First-principles data

crystal	symmetry	case	measured	theory	result
GeSc2Se2Te2	-	sheet, bilayer, one layer rotated by 180°, Se directly above Se	-	rev-vdW-DF2	lattice constant a 3.967 Å; mean distance to the nearest neighbour 2.721 Å; height between the outermost atoms 24.94 Å; spacing of the two layers' centres 14.12 Å
ordered Na0.5Li0.5Se	P6_3/mmc	-	-	GGA-PBEsol	lattice constant a 4.462 Å; lattice constant c 10.01 Å; density 3.615 g/cm³; mean distance to the nearest neighbour 2.679 Å; mean distance from Na to its 6 nearest neighbours 2.862 Å
ZrAsBr	-	sheet, bilayer, one layer rotated by 180°, As directly above As	-	PBE+D3(BJ)	lattice constant a 3.779 Å; mean distance to the nearest neighbour 2.691 Å; height between the outermost atoms 9.712 Å; spacing of the two layers' centres 6.428 Å
PtSSe	-	sheet	-	PBE+D3(BJ)	lattice constant a 3.619 Å; mean distance to the nearest neighbour 2.442 Å; height between the outermost atoms 2.573 Å
GaSe	-	sheet, bilayer, one layer rotated by 180°, Se directly above Se	-	PBE+D3(BJ)	lattice constant a 3.773 Å; mean distance to the nearest neighbour 2.468 Å; height between the outermost atoms 13.45 Å; spacing of the two layers' centres 8.609 Å
AsSbSe2Te	-	sheet, two monolayers stacked with a 180° twist, selenium above tellurium	-	PBE+D3(BJ)	lattice constant a 3.961 Å; mean distance to the nearest neighbour 2.773 Å; height between the outermost atoms 16.54 Å; spacing of the two layers' centres 9.577 Å
TaSe2	-	sheet, bilayer, parallel stacking, Se over Se	-	PBE+D3(BJ)	lattice constant a 3.432 Å; mean distance to the nearest neighbour 2.598 Å; height between the outermost atoms 10.21 Å; spacing of the two layers' centres 6.836 Å
cubic perovskite BaZrO3	-	-	a = 4.192 Å (cubic perovskite), density 6.26 g/cm³ (pycnometry)	GGA-PBE	lattice constant a 4.231 Å; density 6.062 g/cm³; mean distance to the nearest neighbour 2.291 Å; mean distance from Ba to its 12 nearest neighbours 2.992 Å
In2S3	-	sheet, bilayer, parallel stacking, S over S	-	PBE+D3(BJ)	lattice constant a 3.801 Å; mean distance to the nearest neighbour 2.583 Å; height between the outermost atoms 15.68 Å; spacing of the two layers' centres 9.627 Å
C	-	sheet, bilayer, parallel stacking, C over C	-	r2SCAN+rVV10	lattice constant a 2.457 Å; mean distance to the nearest neighbour 1.419 Å; height between the outermost atoms 3.597 Å; spacing of the two layers' centres 3.597 Å
HfMoN2	P-6m2	-	-	GGA-PBE	lattice constant a 2.958 Å; lattice constant c 5.823 Å; density 11.38 g/cm³; mean distance to the nearest neighbour 2.211 Å; mean distance from Hf to its 6 nearest neighbours 2.316 Å
InGaSe2	-	sheet, two layers, turned 180°, Se over In	-	PBE+D3(BJ)	lattice constant a 3.890 Å; mean distance to the nearest neighbour 2.571 Å; height between the outermost atoms 13.33 Å; spacing of the two layers' centres 8.210 Å
ordered Ta0.5Nb0.5STe	P3m1	-	-	r2SCAN+D3(BJ)	lattice constant a 3.502 Å; lattice constant c 13.16 Å; density 7.048 g/cm³; mean distance to the nearest neighbour 2.578 Å; mean distance from S to its 3 nearest neighbours 2.468 Å
ordered Sn0.5Ge0.5Se0.5Te0.5	Pm	-	-	r2SCAN+rVV10	lattice constant a 4.721 Å; lattice constant b 4.106 Å; lattice constant c 11.58 Å; density 5.888 g/cm³; mean distance to the nearest neighbour 2.702 Å; β of the conventional cell 90.31 °
InAlO3	-	sheet	-	PBE+D3(BJ)	lattice constant a 3.120 Å; mean distance to the nearest neighbour 1.979 Å; height between the outermost atoms 4.836 Å
ordered W0.5Mo0.5S2	P-6m2	-	-	PBE+D3(BJ)	lattice constant a 3.151 Å; lattice constant c 12.10 Å; density 6.512 g/cm³; mean distance to the nearest neighbour 2.403 Å; mean distance from S to its 3 nearest neighbours 2.403 Å
PbHgTe2	-	sheet, bilayer, one layer rotated by 180°, Te directly above Te	-	r2SCAN+D3(BJ)	lattice constant a 4.547 Å; mean distance to the nearest neighbour 2.888 Å; height between the outermost atoms 14.81 Å; spacing of the two layers' centres 9.441 Å
Bi2S3	-	sheet	-	PBE+D3(BJ)	lattice constant a 3.995 Å; mean distance to the nearest neighbour 2.776 Å; height between the outermost atoms 6.644 Å
anatase (TiO2)	-	-	a = 3.785, c = 9.514 Å (anatase), density 3.9 g/cm³ (anatase, specific gravity)	LDA	lattice constant a 3.747 Å; lattice constant c 9.466 Å; density 3.991 g/cm³; mean distance to the nearest neighbour 1.915 Å; mean distance from Ti to its 6 nearest neighbours 1.933 Å
Ga2Al2As3Sb	C2	-	-	GGA-PBEsol	lattice constant a 12.93 Å; lattice constant b 5.791 Å; lattice constant c 5.791 Å; density 4.623 g/cm³; mean distance to the nearest neighbour 2.480 Å; β of the conventional cell 116.6 °
alpha-Co	P6_3/mmc	-	a = 2.507 Å (hcp, bulk), density 8.9 g/cm³ (hexagonal, 298 K)	GGA-PBEsol	lattice constant a 2.452 Å; lattice constant c 3.961 Å; density 9.489 g/cm³; mean distance to the nearest neighbour 2.435 Å; mean distance from Co to its 12 nearest neighbours 2.443 Å
NbS2	-	sheet, bilayer, parallel stacking, S above subsurface S	-	PBE+D3(BJ)	lattice constant a 3.325 Å; mean distance to the nearest neighbour 2.468 Å; height between the outermost atoms 8.863 Å; spacing of the two layers' centres 5.753 Å
HfVRe	Imma	-	-	GGA-PBEsol	lattice constant a 5.152 Å; lattice constant b 5.183 Å; lattice constant c 7.284 Å; density 14.19 g/cm³; mean distance to the nearest neighbour 2.725 Å; mean distance from Hf to its 16 nearest neighbours 3.060 Å
TaSiC2	P6_3mc	-	-	GGA-PBEsol	lattice constant a 3.205 Å; lattice constant c 10.98 Å; density 7.926 g/cm³; mean distance to the nearest neighbour 1.958 Å; mean distance from Ta to its 4 nearest neighbours 2.073 Å